Calculated properties

HSE06@PBE gives PbHgS$_{2}$ (R3m) (at 6 GPa) a theoretical direct band gap of 1.772 eV. PBEsol gives SnSi$_{2}$O$_{6}$ (C2) (-2.25% equibiaxial strain in (001), other strain components zero) a hole effective mass (harmonic mean over directions) of 3.008 m_0, a strain energy E$_{s}$ of 3.790 meV per atom and an average in-plane stress (tensile positive) of -1.603 GPa. r2SCAN predicts that K2LiVS4 (Fddd) has a mean atomic volume of 25.9 Å³ per atom. AM05 gives ordered Sr$_{0.5}$Ba$_{0.5}$RuO$_{3}$ (Fm$\bar{3}$m) a N(E) within ~0.2 eV of E$_{F}$ of 0.678 states/eV per atom and a spin polarisation near the Fermi level of 9.94 %. r2SCAN gives LiLaRu$_{2}$O$_{6}$ (Imm2) a N(E) within ~0.2 eV of E$_{F}$ of 0.328 states/eV per atom, a spin polarisation near the Fermi level of -99.81 % and a maximum atom-resolved spin moment of 1.431 Bohr magnetons. PBEsol predicts that AuGaTe2 (P4/nmm) (+3% biaxial strain in the (001) plane) has a N(E) within ~0.2 eV of E$_{F}$ of 0.467 states/eV per atom. rVV10 predicts that ZrWS$_{4}$ (P2/m) has a mean atomic volume of 20.4 Å³ per atom. TPSS predicts that PtAuCu$_{2}$Zn$_{4}$ (Pmmm) has a N(E) within ~0.2 eV of E$_{F}$ of 0.264 states/eV per atom. GLLB-SC predicts that ordered Ge$_{0.5}$Si$_{0.5}$O$_{2}$ (C2) has a theoretical direct band gap of 7.429 eV. MACE-MPA-0+D3(BJ) (machine-learned potential) gives PbGeSi$_{2}$O$_{8}$ (C2) a compression modulus of 18 GPa. PBE+D3(BJ) gives ordered W$_{0.5}$Mo$_{0.5}$Se$_{2}$ (Pmmn) (remark: without LO-TO splitting) a highest optical phonon frequency at Γ of 339 cm^-1. PBE predicts that Zr$_{2}$V$_{3}$Pb$_{3}$Si (P$\bar{6}$2m) has an enthalpy of formation of 0.10 eV/atom.